DFT (LDA) predicts that an ultrathin sheet of SnMoS4 (tin molybdenum sulfide) (under an in-plane biaxial strain of +3.2%) has an E_vac − E_CBM of 6.10 eV.
WC gives a sheet of Cs2O an E_vac − E_CBM of 1.01 eV.
PBEsol+D3(BJ) predicts that a sheet of BiSbTe3 (+4% uniaxial strain along a shortest lattice vector, other dimensions held) has an E_vac − E_CBM of 4.71 eV.
HSE06+D3(BJ) predicts that an ultrathin sheet of Ga4TeSeS2 (-0.75% uniaxial strain along the shortest lattice vector) (remark: doubtful) has an E_vac − E_CBM of 3.53 eV.
DFT (r2SCAN) predicts that an ultrathin sheet of indium monoselenide (+0.8% uniaxial strain along the shortest lattice vector) has an E_vac − E_CBM of 4.31 eV.
WC predicts that a sheet of GaB3N2P2 (-1% uniaxial strain in its plane, at right angles to a shortest lattice vector) has an E_vac − E_CBM of 3.51 eV.
DFT (LDA) predicts that an ultrathin sheet of cadmium bromide (+1% in-plane uniaxial strain perpendicular to the shortest lattice vector) has an E_vac − E_CBM of 4.14 eV.
r2SCAN+rVV10 predicts that an ultrathin sheet of ZrSnS2Se2 (under an in-plane biaxial strain of -1%) (remark: doubtful) has an E_vac − E_CBM of 6.26 eV.
WC gives an ultrathin sheet of As4S3Te3 (remark: doubtful) an E_vac − E_CBM of 5.05 eV.
hybrid DFT (HSE06) predicts that an ultrathin sheet of CoCrS2Br2 has an E_vac − E_CBM of 5.24 eV.
DFT (LDA) predicts that an ultrathin sheet of ScAlCl6 (scandium aluminum chloride) (under an in-plane biaxial strain of +0.75%) has an E_vac − E_CBM of 4.58 eV.
hybrid DFT (HSE06) predicts that an ultrathin sheet of WMoO6 (tungsten molybdenum oxide) (under an in-plane biaxial strain of +1.6%) (remark: doubtful) has an E_vac − E_CBM of 6.34 eV.